Formula  Space group  System  Theory  Remark  Result
cubic diamond (C)  -  complex of beryllium on a lattice site and beryllium on a lattice site, lowest formation energy configuration for each q  DD-r2SCAN  -  minimum eigenvalue of the elastic dipole tensor P(q = -2), electron chemical potential at the VBM (positive for a defect that expands the host) 5.4 eV; intermediate principal double-force moment of the defect (elastic dipole, positive = expansive), charge -2, Fermi level at the top of the valence band 30.9 eV; largest principal elastic dipole component, q = -2, Fermi level referenced to and set at the VBM (positive sign for lattice dilation) 30.9 eV
ZB GaAs  -  complex of the arsenic vacancy and a silicon atom occupying an arsenic lattice site, lowest formation energy configuration for each q  HSE06 hybrid DFT  -  minimum eigenvalue of the elastic dipole tensor P(q = +2), electron chemical potential at the VBM (positive for a defect that expands the host) 8.9 eV; intermediate principal double-force moment of the defect (elastic dipole, positive = expansive), charge +2, Fermi level at the top of the valence band 10.1 eV; largest principal elastic dipole component, q = +2, Fermi level referenced to and set at the VBM (positive sign for lattice dilation) 10.5 eV
4H-SiC  P63mc  vanadium (V, which isn't a vacancy) on Si's site next to a vacancy of Si, in its lowest form at each charge  r2SCAN meta-GGA  the spin is unsure; not checked against measurements  minimum eigenvalue of the elastic dipole tensor P(q = -1), electron chemical potential at the VBM (positive for a defect that expands the host) 3.2 eV; intermediate principal double-force moment of the defect (elastic dipole, positive = expansive), charge -1, Fermi level at the top of the valence band 7.6 eV; largest principal elastic dipole component, q = -1, Fermi level referenced to and set at the VBM (positive sign for lattice dilation) 8.6 eV
alpha-Al2O3  R-3c  Zn on Al's site next to interstitial Cu, in its lowest form at each charge  DD-r2SCAN  not checked against measurements  lowest principal elastic dipole moment at charge 0 (positive sign: defect expands the lattice) 25.6 eV; median of the three elastic dipole tensor eigenvalues for the defect with charge 0 (positive when the crystal tends to expand) 25.6 eV; highest principal component of the elastic dipole tensor, P_max (charge state 0, positive for expansion of the host) 28.0 eV
monoclinic HfO2  -  complex of a titanium atom occupying a hafnium lattice site and a magnesium atom occupying a hafnium lattice site, lowest formation energy configuration for each q  HSE06 hybrid DFT  the pair may not be bound; the supercell may bias an open shell's anisotropy; not checked against measurements  minimum eigenvalue of the elastic dipole tensor P(q = -3), electron chemical potential at the VBM (positive for a defect that expands the host) -4.9 eV; intermediate principal double-force moment of the defect (elastic dipole, positive = expansive), charge -3, Fermi level at the top of the valence band -2.7 eV; largest principal elastic dipole component, q = -3, Fermi level referenced to and set at the VBM (positive sign for lattice dilation) 9.6 eV
wurtzite AlN  -  complex of an yttrium atom occupying an aluminum lattice site and a titanium atom occupying an aluminum lattice site, lowest formation energy configuration for each q  DD-r2SCAN  not checked against measurements  minimum eigenvalue of the elastic dipole tensor P(q = -1), electron chemical potential at the VBM (positive for a defect that expands the host) 8.4 eV; intermediate principal double-force moment of the defect (elastic dipole, positive = expansive), charge -1, Fermi level at the top of the valence band 36.9 eV; largest principal elastic dipole component, q = -1, Fermi level referenced to and set at the VBM (positive sign for lattice dilation) 37.6 eV
alpha-GaN  -  complex of an iron atom occupying a gallium lattice site and a calcium atom occupying a gallium lattice site, lowest formation energy configuration for each q  DD-r2SCAN  not checked against measurements  minimum eigenvalue of the elastic dipole tensor P(q = -1), electron chemical potential at the VBM (positive for a defect that expands the host) 14.2 eV; intermediate principal double-force moment of the defect (elastic dipole, positive = expansive), charge -1, Fermi level at the top of the valence band 16.4 eV; largest principal elastic dipole component, q = -1, Fermi level referenced to and set at the VBM (positive sign for lattice dilation) 16.8 eV
zincblende GaP  -  bromine interstitial defect, at the energy minimum of the migration path  HSE06 hybrid DFT  not checked against measurements  minimum eigenvalue of the elastic dipole tensor P(q = +1), electron chemical potential at the VBM (positive for a defect that expands the host) 8.2 eV; intermediate principal double-force moment of the defect (elastic dipole, positive = expansive), charge +1, Fermi level at the top of the valence band 8.8 eV; largest principal elastic dipole component, q = +1, Fermi level referenced to and set at the VBM (positive sign for lattice dilation) 29.0 eV
α-quartz SiO2  P3221  Sn on Si's site next to interstitial Cu, in its lowest form at each charge  HSE06 hybrid DFT  not checked against measurements  minimum eigenvalue of the elastic dipole tensor P(q = +1), electron chemical potential at the VBM (positive for a defect that expands the host) 1.0 eV; intermediate principal double-force moment of the defect (elastic dipole, positive = expansive), charge +1, Fermi level at the top of the valence band 2.9 eV; largest principal elastic dipole component, q = +1, Fermi level referenced to and set at the VBM (positive sign for lattice dilation) 9.6 eV
body-centered cubic Ta  -  complex of a tantalum vacancy and zirconium on a lattice site, at the energy minimum of the migration path  GGA-PBEsol  this method missed its lab check  lowest eigenvalue of the elastic dipole tensor (positive for lattice expansion) -9.4 eV; intermediate principal elastic dipole component (sign convention: positive = expansive) -3.7 eV; maximum eigenvalue of the elastic dipole tensor Pij (positive = expansive) -3.7 eV
monoclinic ZrO2  P21/c  Al on Zr's site next to Ta on Zr's site, in its lowest form at each charge  DD-r2SCAN  not checked against measurements  lowest principal elastic dipole moment at charge 0 (positive sign: defect expands the lattice) -21.4 eV; median of the three elastic dipole tensor eigenvalues for the defect with charge 0 (positive when the crystal tends to expand) -13.0 eV; highest principal component of the elastic dipole tensor, P_max (charge state 0, positive for expansion of the host) -6.4 eV
HfZrO4  Pc  Sc on Hf's site next to Y on Hf's site, an ordered alloy, in its lowest form at each charge  r2SCAN meta-GGA  the pair may not be bound; not checked against measurements  minimum eigenvalue of the elastic dipole tensor P(q = -2), electron chemical potential at the VBM (positive for a defect that expands the host) 6.2 eV; intermediate principal double-force moment of the defect (elastic dipole, positive = expansive), charge -2, Fermi level at the top of the valence band 13.2 eV; largest principal elastic dipole component, q = -2, Fermi level referenced to and set at the VBM (positive sign for lattice dilation) 16.5 eV
sinoite (Si2N2O)  -  complex of the silicon vacancy and the oxygen vacancy, lowest formation energy configuration for each q  HSE06 hybrid DFT  the spin is unsure; the supercell may bias an open shell's anisotropy; not checked against measurements  lowest principal elastic dipole moment at charge 0 (positive sign: defect expands the lattice) -0.5 eV; median of the three elastic dipole tensor eigenvalues for the defect with charge 0 (positive when the crystal tends to expand) 3.6 eV; highest principal component of the elastic dipole tensor, P_max (charge state 0, positive for expansion of the host) 4.2 eV
β-Ga2O3  -  complex of interstitial oxygen and an indium atom occupying a gallium lattice site, lowest formation energy configuration for each q  r2SCAN meta-GGA  the pair may not be bound; the supercell may bias an open shell's anisotropy; not checked against measurements  minimum eigenvalue of the elastic dipole tensor P(q = +1), electron chemical potential at the VBM (positive for a defect that expands the host) 15.5 eV; intermediate principal double-force moment of the defect (elastic dipole, positive = expansive), charge +1, Fermi level at the top of the valence band 19.9 eV; largest principal elastic dipole component, q = +1, Fermi level referenced to and set at the VBM (positive sign for lattice dilation) 20.4 eV
rutile GeO2  P42/mnm  Hg on Ge's site, in its lowest form at each charge  r2SCAN meta-GGA  the supercell may bias an open shell's anisotropy; not checked against measurements  lowest principal elastic dipole moment at charge 0 (positive sign: defect expands the lattice) 13.5 eV; median of the three elastic dipole tensor eigenvalues for the defect with charge 0 (positive when the crystal tends to expand) 18.9 eV; highest principal component of the elastic dipole tensor, P_max (charge state 0, positive for expansion of the host) 25.7 eV
BN  F-43m  interstitial Au, in the lowest form on its migration path  HSE06 hybrid DFT  not checked against measurements  minimum eigenvalue of the elastic dipole tensor P(q = +1), electron chemical potential at the VBM (positive for a defect that expands the host) 46.6 eV; intermediate principal double-force moment of the defect (elastic dipole, positive = expansive), charge +1, Fermi level at the top of the valence band 50.4 eV; largest principal elastic dipole component, q = +1, Fermi level referenced to and set at the VBM (positive sign for lattice dilation) 83.8 eV
cassiterite (SnO2)  -  complex of a zinc atom occupying a tin lattice site and an aluminum atom occupying a tin lattice site, lowest formation energy configuration for each q  DD-r2SCAN  the pair may not be bound; not checked against measurements  minimum eigenvalue of the elastic dipole tensor P(q = -3), electron chemical potential at the VBM (positive for a defect that expands the host) -10.4 eV; intermediate principal double-force moment of the defect (elastic dipole, positive = expansive), charge -3, Fermi level at the top of the valence band -5.1 eV; largest principal elastic dipole component, q = -3, Fermi level referenced to and set at the VBM (positive sign for lattice dilation) -2.8 eV
bixbyite In2O3  Ia-3  Mg on In's site next to Mg on In's site, in its lowest form at each charge  HSE06 hybrid DFT  not checked against measurements  lowest principal elastic dipole moment at charge 0 (positive sign: defect expands the lattice) -12.2 eV; median of the three elastic dipole tensor eigenvalues for the defect with charge 0 (positive when the crystal tends to expand) -7.6 eV; highest principal component of the elastic dipole tensor, P_max (charge state 0, positive for expansion of the host) -3.6 eV
c-BAs  -  hafnium interstitial defect, at the energy minimum of the migration path  DD-r2SCAN  not checked against measurements  lowest principal elastic dipole moment at charge 0 (positive sign: defect expands the lattice) 11.9 eV; median of the three elastic dipole tensor eigenvalues for the defect with charge 0 (positive when the crystal tends to expand) 11.9 eV; highest principal component of the elastic dipole tensor, P_max (charge state 0, positive for expansion of the host) 51.5 eV
rhombohedral LaAlO3  R-3c  complex of the oxygen vacancy and a silicon atom occupying an aluminum lattice site, lowest formation energy configuration for each q  DD-r2SCAN  rough, as the host's stress is far from linear; the pair may not be bound; not checked against measurements  minimum eigenvalue of the elastic dipole tensor P(q = +3), electron chemical potential at the VBM (positive for a defect that expands the host) -3.8 eV; intermediate principal double-force moment of the defect (elastic dipole, positive = expansive), charge +3, Fermi level at the top of the valence band -2.0 eV; largest principal elastic dipole component, q = +3, Fermi level referenced to and set at the VBM (positive sign for lattice dilation) 1.0 eV
hexagonal La2O3  -  complex of a nitrogen atom occupying an oxygen lattice site and a hafnium atom occupying a lanthanum lattice site, lowest formation energy configuration for each q  HSE06 hybrid DFT  the supercell may bias an open shell's anisotropy; not checked against measurements  minimum eigenvalue of the elastic dipole tensor P(q = +3), electron chemical potential at the VBM (positive for a defect that expands the host) 1.6 eV; intermediate principal double-force moment of the defect (elastic dipole, positive = expansive), charge +3, Fermi level at the top of the valence band 3.0 eV; largest principal elastic dipole component, q = +3, Fermi level referenced to and set at the VBM (positive sign for lattice dilation) 4.4 eV
CuAu-I ordered InGaAs2  P-4m2  Ni on Ga's site, an ordered alloy, in its lowest form at each charge  r2SCAN meta-GGA  not checked against measurements  minimum eigenvalue of the elastic dipole tensor P(q = -1), electron chemical potential at the VBM (positive for a defect that expands the host) -5.5 eV; intermediate principal double-force moment of the defect (elastic dipole, positive = expansive), charge -1, Fermi level at the top of the valence band -2.8 eV; largest principal elastic dipole component, q = -1, Fermi level referenced to and set at the VBM (positive sign for lattice dilation) -0.7 eV
diamond cubic Si  Fd-3m  complex of an oxygen interstitial defect and sulfur on a lattice site, lowest formation energy configuration for each q  HSE06 hybrid DFT  -  lowest principal elastic dipole moment at charge 0 (positive sign: defect expands the lattice) -7.6 eV; median of the three elastic dipole tensor eigenvalues for the defect with charge 0 (positive when the crystal tends to expand) 1.9 eV; highest principal component of the elastic dipole tensor, P_max (charge state 0, positive for expansion of the host) 12.9 eV
zircon-type HfSiO4  -  nickel atom occupying a hafnium lattice site, lowest formation energy configuration for each q  r2SCAN meta-GGA  the supercell may bias an open shell's anisotropy; not checked against measurements  minimum eigenvalue of the elastic dipole tensor P(q = -2), electron chemical potential at the VBM (positive for a defect that expands the host) 1.3 eV; intermediate principal double-force moment of the defect (elastic dipole, positive = expansive), charge -2, Fermi level at the top of the valence band 1.4 eV; largest principal elastic dipole component, q = -2, Fermi level referenced to and set at the VBM (positive sign for lattice dilation) 10.3 eV